Calculations on the rubidium iridium selenide RbIrSe2 [R-3m] with r²SCAN (remark: doubtful: two programs disagree under PBEsol) yield a c-axis lattice thermal conductivity at 300 K of 2.464 W/m-K. Calculations on the cadmium zinc sulfide Cd3Zn2S5 [R3m] with r²SCAN (remark: doubtful) yield a c-axis lattice thermal conductivity at 300 K of 5.124 W/m-K. With r²SCAN, we obtain for As3 Ga4 P1 [P3m1] (remark: doubtful) a c-axis lattice thermal conductivity at 300 K of 28.97 W/m-K. With r²SCAN, we obtain for Cd5 S1 Se3 Te1 [R3m] (remark: doubtful) a c-axis lattice thermal conductivity at 300 K of 4.198 W/m-K. Calculations on Cd3MgSTe3 [R3m] with PBEsol (remark: doubtful) yield a c-axis lattice thermal conductivity at 300 K of 2.802 W/m-K. With r2SCAN+D3(BJ), we obtain for B1 Te1 [R-3m] (remark: doubtful: two programs disagree under rVV10) a c-axis lattice thermal conductivity at 300 K of 2.756 W/m-K. With PBEsol, we obtain for NaTaO3 (sodium tantalate) [R-3] (remark: doubtful) a c-axis lattice thermal conductivity at 300 K of 2.333 W/m-K. With PBEsol, we obtain for Ge1 O8 Zr3 [I-42m] (remark: doubtful) a c-axis lattice thermal conductivity at 300 K of 4.018 W/m-K.